* amorphous InGaZnO4, Ga atom (bonded to 4 O; 3.48 Å from the defect) at an O vacancy (charge +2; the missing O was bonded to 3 In; nearest metals In at 2.1 Å, In at 2.2 Å, In at 2.2 Å, Zn at 3.0 Å and In at 3.2 Å): LAK on r²SCAN geometries (remark: such values missed their lab check; a learned potential made the glass) gallium-71 quadrupolar coupling C_Q -16.1 MHz
* centrosymmetric orthorhombic (Pbcn) Hf0.5Zr0.5O2 with Ce dopants on 6.25% of the metal sites, σ = 0, single SQS configuration, Hf15Zr15Ce2O64: r²SCAN+rVV10 effective number of nearest neighbors of O 2.9, mean bond length around O 2.096 Å
* Co in P6_3/mmc, unsupported (0001) film with a thickness of 2.97 nm, made, 15-layer slab: RPBE on rescaled PBEsol geometries maximum atomic magnetic moment 1.77 μB, minimum atomic magnetic moment m_min (negative when opposite to the largest moment) 1.66 μB, signed sum of atomic magnetic moments in the 15-atom cell 25.29 μB
* Ti(HF)NF3 adsorbed on the N/Ti-terminated TiN(100) surface: RPBE//rev-vdW-DF2 (remark: the same calculation in rev-vdW-DF2 missed its lab check; some starts fell apart, so it may be short-lived) formation energy referenced to solid Ti and gas-phase HF, NH3 and H2 -5.73 eV
* amorphous indium gallium zinc oxide with an atomic ratio of In:Ga:Zn = 3:1:2, O atom (bonded to 1 In, 1 Ga and 2 Zn at 1.90 to 2.23 Å), melt-quench model no. 7, without defects: r2SCAN meta-GGA (remark: such values missed their lab check; a learned potential made the glass) C_Q(¹⁷O) 1.82 MHz, electric-field-gradient (EFG) asymmetry η 0.83
* amorphous SiCN:H dielectric whose H atomic fraction is 39% (represented by Si36N22C28H54), reaction Si-N + NH3 → Si-NH2 + H-N of one molecule with one Si-N bond, single site chosen for a low-energy product: bond length 1.79 Å, Si under attack bound to 4 N, departing N bound to 3 Si with angles of 112° and 127° to that bond: transition-state theory on r²SCAN+rVV10 (remark: not checked against measurements; the glass is a bond-switching model; no tunnelling or back reaction) log10 of the attempt frequency in s⁻¹ at 900 °C, including the zero-point energy factor 10.2
* the gas-phase reaction In(NH2)(NMe2)2 → In(NH2)(NMe2) + NMe2: a collision-limit estimate on CCSD(T)//PBE0-D3(BJ) (remark: not checked against measurements) common logarithm of an upper bound on the high-pressure-limit rate constant in s⁻¹ at 200 °C -7.4, common logarithm of an upper bound on the high-pressure-limit rate constant in s⁻¹ at 300 °C -2.7, common logarithm of an upper bound on the high-pressure-limit rate constant in s⁻¹ at 400 °C 0.5
* As diffusion along the Σ9 (221)[1-10] STGB in fcc Cu: r2SCAN meta-GGA (remark: this method missed its lab check) E_m of the substitutional As–Cu vacancy pair along [1-10] 0.41 eV, E_m of the substitutional As–Cu vacancy pair along [11-4] 0.69 eV, migration energy of the As interstitial or interstitialcy along [1-10] 0.42 eV, migration energy of the As interstitial or interstitialcy along [11-4] 0.51 eV
* CH3O adsorbed on Al/Co-terminated CoAl(110): rev-vdW-DF2 nearest surface Al distance from adsorbate O 1.85 Å, nearest surface Co distance from adsorbate O 2.04 Å, d(C–H) in the adsorbate 1.10 Å, d(C–O) in the adsorbate 1.44 Å
* Si-I, complex of Ge on a lattice site and a F interstitial, charge -1, atom: Ge with 4 Si at 2.40 to 2.48 Å, part of the defect: HSE06 ΔSCF on r²SCAN geometries (remark: such values missed their lab check; one k-point can split like atoms by about 0.3 eV) ΔE_B(Ge 2p) relative to Ge_Si (q = 0) -0.62 eV
* Nb-doped Σ5 (001) twist grain boundary in bcc Mo, 0.99 nm² per solute atom: r2SCAN meta-GGA (remark: not checked against measurements) surface binding energy of the solute relative to a substitutional site in bulk Mo, negative for binding, for the site inherited from the cleaved boundary -0.13 eV
* trigonal YOF, Ta interstitial: r²SCAN with HSE06 band edges (remark: a lower state may be missing; spin-orbit coupling matters here, and is left out; less sure for a partly filled d or f shell; an unsure finite-size correction; the host's gap may be too narrow) ε(+3/+5) − E_v 2.39 eV, E_c − ε(+3/+5) 4.25 eV, ε(+2/+3) − E_v 3.55 eV, E_c − ε(+2/+3) 3.09 eV